intermetallic Sc6Ir5In (Immm, #71), 193Ir Mössbauer effect / DFT-r2SCAN / mean isomer shift δ with respect to metallic iridium 1.24 mm/s
intermetallic TiFeIr6 (P4/mmm, #123), 193Ir Mössbauer effect / DFT-r2SCAN / mean isomer shift δ with respect to metallic iridium 0.56 mm/s
intermetallic RhIr5 (Cmmm, #65), 193Ir Mössbauer effect / DFT-r2SCAN / mean isomer shift δ with respect to metallic iridium 0.17 mm/s
Al2 Co1 Fe1 Ir2 V2 (P-4m2, #115), 193Ir Mössbauer effect / DFT-r2SCAN / mean isomer shift δ with respect to metallic iridium 1.27 mm/s
titanium cobalt iridium antimonide Ti2CoIrSb2 (Pm, #6), 193Ir Mössbauer effect / DFT-r2SCAN / mean isomer shift δ with respect to metallic iridium 0.67 mm/s
calcium iridium silicide CaIr6Si4 (P-6m2, #187), 193Ir Mössbauer effect / DFT-r2SCAN / mean isomer shift δ with respect to metallic iridium -0.52 mm/s
La6Ir3Ag (P21/m), 193Ir Mössbauer spectrum / DFT-r2SCAN / mean isomer shift δ with respect to metallic iridium 3.51 mm/s
intermetallic Co3Rh2Ir4 (C2/m, #12), 193Ir Mössbauer effect / DFT-r2SCAN / mean isomer shift δ with respect to metallic iridium 0.59 mm/s
intermetallic Y2Ni2Ir5 (R-3m, #166), 193Ir Mössbauer effect / DFT-r2SCAN / mean isomer shift δ with respect to metallic iridium 1.24 mm/s
intermetallic Ti5Ir4Pd (P4/mmm, #123), 193Ir Mössbauer effect / DFT-r2SCAN / mean isomer shift δ with respect to metallic iridium 1.35 mm/s
intermetallic TaRh2Ir8 (C2/m, #12), 193Ir Mössbauer effect / DFT-r2SCAN / mean isomer shift δ with respect to metallic iridium 0.33 mm/s
La7Ir5 (C2/m), 193Ir Mössbauer spectrum / DFT-r2SCAN / mean isomer shift δ with respect to metallic iridium 3.19 mm/s
intermetallic NiRh2Ir3 (C2/c, #15), 193Ir Mössbauer effect / DFT-r2SCAN / mean isomer shift δ with respect to metallic iridium 0.51 mm/s
intermetallic Ir5Al (Cmmm, #65), 193Ir Mössbauer effect / DFT-r2SCAN / mean isomer shift δ with respect to metallic iridium 0.06 mm/s
intermetallic SrLa8Ir5 (C2/m, #12), 193Ir Mössbauer effect / DFT-r2SCAN / mean isomer shift δ with respect to metallic iridium 3.37 mm/s
intermetallic La8Ir4In (C2/m, #12), 193Ir Mössbauer effect / DFT-r2SCAN / mean isomer shift δ with respect to metallic iridium 3.27 mm/s
intermetallic La8Ir5Cu (I-4, #82), 193Ir Mössbauer effect / DFT-r2SCAN / mean isomer shift δ with respect to metallic iridium 2.95 mm/s
Sr2Ir5Si4 (Fmmm), 193Ir Mössbauer spectrum / DFT-r2SCAN / mean isomer shift δ with respect to metallic iridium 0.05 mm/s
yttrium iridium silicide Y3Ir3Si (C2/m, #12), 193Ir Mössbauer effect / DFT-r2SCAN / mean isomer shift δ with respect to metallic iridium 1.53 mm/s
intermetallic Sc4ZrIr5 (P4/mmm, #123), 193Ir Mössbauer effect / DFT-r2SCAN / mean isomer shift δ with respect to metallic iridium 1.23 mm/s
zirconium iridium silicide Zr3Ir7Si4 (C2/m, #12), 193Ir Mössbauer effect / DFT-r2SCAN / mean isomer shift δ with respect to metallic iridium 0.15 mm/s
intermetallic Y3Ir7Zn2 (R-3m, #166), 193Ir Mössbauer effect / DFT-r2SCAN / mean isomer shift δ with respect to metallic iridium 0.86 mm/s
intermetallic Rh4Ir3Zn (C2/m, #12), 193Ir Mössbauer effect / DFT-r2SCAN / mean isomer shift δ with respect to metallic iridium 0.50 mm/s
strontium iridium platinum silicide Sr2Ir3PtSi4 (P-4m2, #115), 193Ir Mössbauer effect / DFT-r2SCAN / mean isomer shift δ with respect to metallic iridium 0.84 mm/s